SiGe (Ge fraction 0.84375)–SiGe (Ge fraction 0.53125) heterointerface, (001) orientation, at the in-plane lattice constant of Si0.5Ge0.5 by HSE06 + SOC -> electron barrier from the first layer into the second -0.155 eV, hole barrier from the first layer into the second 0.326 eV, theoretical first layer's gap 0.794 eV, theoretical second layer's gap 0.965 eV
amorphous Zr0.7Al0.3O1.13N0.48/4H-SiC interface by r2SCAN with hybrid band edges (remark: a learned potential made the glass) -> hole barrier 1.19 eV